DFT results

When ZrO$_{2}$ in the tetragonal P42/nmc phase with 6.25% lanthanum and 6.25% vanadium substitution on the cation sublattice (unstressed, disorder represented by a single Zr$_{28}$La$_{2}$V$_{2}$O$_{64}$ quasirandom cell) is calculated with r²SCAN+rVV10 (remark: not checked against measurements), the VRH bulk modulus is 180 GPa and the Hill average of the shear modulus, μ$_{H}$ is 48 GPa. We ran r2SCAN on polar orthorhombic ZrO$_{2}$ (space group Pca2_1) with 3.12% of the cations replaced by Ca and 6.25% by Ta (unstressed, disorder represented by a single Zr$_{29}$Ta$_{2}$CaO$_{64}$ quasirandom cell) (remark: not checked against measurements) and found that its VRH bulk modulus is 198 GPa and its Hill average of the shear modulus, μ$_{H}$ is 104 GPa. When polar orthorhombic Hf$_{0.5}$Zr$_{0.5}$O$_{2}$ (space group Pca2_1) with 3.12% of the cations replaced by Ge and 3.12% by Ti (unstressed, disorder represented by a single Hf$_{15}$Zr$_{15}$GeTiO$_{64}$ quasirandom cell) is calculated with PBEsol (remark: not checked against measurements), the VRH bulk modulus is 190 GPa and the Hill average of the shear modulus, μ$_{H}$ is 99 GPa. We ran r²SCAN+rVV10 on terbium-doped Hf$_{0.5}$Zr$_{0.5}$O$_{2}$ in the polar Pca2_1 phase, Tb on 12.5% of cation sites with compensating V_O on 3.12% of O sites (unstressed, disorder represented by a single Hf$_{14}$Zr$_{14}$Tb$_{4}$O$_{62}$ quasirandom cell) (remark: not checked against measurements) and found that its VRH bulk modulus is 209 GPa and its Hill average of the shear modulus, μ$_{H}$ is 90 GPa. We ran r²SCAN+rVV10 on tetragonal P42/nmc HfO$_{2}$ with Sr substituting 6.25% of the cation sites and charge-compensating vacancies on 3.12% of the O sites (unstressed, disorder represented by a single Hf$_{30}$Sr$_{2}$O$_{62}$ quasirandom cell) (remark: not checked against measurements; the tetragonal cell is distorted, and is tetragonal only on average) and found that its VRH bulk modulus is 211 GPa and its Hill average of the shear modulus, μ$_{H}$ is 78 GPa. When Sc-doped, O-deficient Pca2_1 Hf$_{0.5}$Zr$_{0.5}$O$_{2}$ with Sc on 6.25% of cation sites and O vacancies on 1.56% (charge-compensating) plus 1.56% (uncompensated) of the O sites (unstressed, disorder represented by a single Hf$_{15}$Zr$_{15}$Sc$_{2}$O$_{62}$ quasirandom cell) is calculated with PBEsol (remark: not checked against measurements), the VRH bulk modulus is 206 GPa and the Hill average of the shear modulus, μ$_{H}$ is 100 GPa. When tetragonal (P42/nmc) Hf0.5Zr0.5O2 with Al on 12.5% of the cation sites, Si on 6.25% of the cation sites and compensating vacancies on 3.12% of the O sites (stress-free, one quasi-random Hf13Zr13Al4Si2O62 cell) is calculated with r²SCAN+rVV10 (remark: not checked against measurements; the tetragonal cell is distorted, and is tetragonal only on average), the VRH bulk modulus is 165 GPa and the Hill average of the shear modulus, μ$_{H}$ is 55 GPa. We ran PBEsol on polar orthorhombic ZrO$_{2}$ (space group Pca2_1) with 12.5% of the cations replaced by Al and 12.5% by Ta (unstressed, disorder represented by a single Zr$_{24}$Al$_{4}$Ta$_{4}$O$_{64}$ quasirandom cell) (remark: not checked against measurements; uncertain, as one strain is very soft) and found that its VRH bulk modulus is 151 GPa and its Hill average of the shear modulus, μ$_{H}$ is 78 GPa.